Simulation summary

NiCu2Sn4 (C2/m)
functional: PET-OMat-S (machine-learned potential)
incompressibility: 79 GPa

CdHg3Se2Te2 (R3m)
functional: MACE-MPA-0 (machine-learned potential)
incompressibility: 38 GPa